Simulation summary

* heavily doped InSb (F-43m) with 3.12% substitution of In by Cd ([Cd] = 4.5×10²⁰ cm⁻³), periodically arranged neutral impurities, cell dimensions from r2SCAN+rVV10 for the undoped crystal, no spin-orbit interaction: LAK on r2SCAN geometries (remark: not checked against measurements) Fermi level position below the valence band maximum 0.193 eV, E$_{C}$ − E$_{F}$ 0.534 eV